Calculated properties

| Compound | Space group | System | Functional | Remark | Result |
|---|---|---|---|---|---|
| Hf | No. 194 | Mn interstitial (Mn_{i}) | PBEsol on r2SCAN geometries | not checked against measurements | solution energy (against bulk Mn) 1.83 eV |
| Ta2N (tantalum nitride) | No. 162 | C bound to the N vacancy, the lowest of the inequivalent N sites, C coordinated by 6 Ta, vacancy formation included, C supplied by CH4 releasing H2, removed N to the pure element | r2SCAN | not checked against measurements | solution energy (without zero-point energy) 2.10 eV; solution energy (with zero-point energy) 1.56 eV |
| NbB2 (niobium boride) | No. 191 | Mn interstitial (Mn_{i}) | r2SCAN | not checked against measurements; the ideal crystal is unstable in this method; it pushes an atom of B off its site | solution energy (against bulk Mn) 6.04 eV |
| TiSi2 (titanium silicide) | No. 63 | Al atom occupying a Si lattice site (Al_{Si}), energetically preferred site among the inequivalent ones | PBEsol on r2SCAN geometries | not checked against measurements | solution energy (against bulk Al and bulk Si) 0.11 eV |
| AuAl2 intermetallic | No. 225 | Sb atom occupying an Al lattice site (Sb_{Al}) | PBEsol on r2SCAN geometries | not checked against measurements | solution energy (against bulk Sb and bulk Al) 1.24 eV |
| TiSi (titanium silicide) | No. 62 | He bound to the Ti vacancy, He coordinated by 7 Si and 6 Ti, vacancy formation energy included, He referenced to He gas and removed Ti to elemental Ti | RPBE on rescaled r2SCAN geometries | not checked against measurements | solution energy (without zero-point energy) 4.26 eV; solution energy (with zero-point energy from r2SCAN) 4.35 eV |
| ZrB2 | P6/mmm | Ga on Zr's site | optB86b-vdW on r2SCAN geometries | not checked against measurements; may not be converged with the cell's size | solution energy (against bulk Ga and bulk Zr) 5.15 eV |
| IrAl intermetallic | No. 221 | Mg atom occupying an Al lattice site (Mg_{Al}) | RPBE on r2SCAN geometries | not checked against measurements | solution energy (against bulk Mg and bulk Al) 0.32 eV |
| borosilicate glass with four B to 15 Si (modelled as Si30B8O72) | - | one N2 molecule, at one cell's lowest site, centred 3.22 Å from the nearest atom of the undisturbed glass, closest contact N to O 3.06 Å | rev-vdW-DF2 on r2SCAN+rVV10 geometries | not checked against measurements; the glass is a bond-switching model | solution energy (from the free gas, negative if bound) -0.28 eV |
| VN (vanadium nitride) | No. 187 | La atom occupying a vanadium lattice site (La_{V}) | r2SCAN | not checked against measurements | solution energy (against bulk La and bulk V) 7.62 eV |
| Ti2AlN (titanium aluminum nitride) | No. 194 | Au atom occupying an Al lattice site (Au_{Al}) | optB86b-vdW on r2SCAN geometries | not checked against measurements | solution energy (against bulk Au and bulk Al) 0.07 eV |
| ScAl intermetallic | No. 221 | vanadium atom occupying an Al lattice site | RPBE on r2SCAN geometries | not checked against measurements | solution energy (against bulk V and bulk Al) 0.59 eV |
| Ta2C | P-3m1 | interstitial Cl, most stable site, Cl taken from HCl with release of H2 | r2SCAN+rVV10 on rescaled r2SCAN geometries | not checked against measurements; the lowest interstitial has a host atom off its site, which may take a high barrier to reach; in the undisturbed crystal it would dissolve less, bind to vacancies more strongly and perhaps move faster | solution energy (without zero-point energy) 5.46 eV; solution energy (with zero-point energy from r2SCAN) 5.48 eV |
| RuAl | Pm-3m | I trapped at a vacancy of Ru, I next to 7 Ru and 7 Al, one Al atom moved from its own site to a site of Ru, including the vacancy's formation, I taken from I2 gas, removed Ru referred to the pure element | PBEsol on rescaled r2SCAN geometries | not checked against measurements | solution energy (without zero-point energy) 3.33 eV; solution energy (with zero-point energy from r2SCAN) 3.36 eV |
| Ta4N5 | I4/m | Sn on N's site, the lowest of the inequivalent sites | r2SCAN | not checked against measurements | solution energy (against bulk Sn and N2) 7.11 eV |
| TaN | P-62m | interstitial Cd | PBEsol on r2SCAN geometries | not checked against measurements; may not be converged with the cell's size; it pushes an atom of N off its site | solution energy (against bulk Cd) 11.22 eV |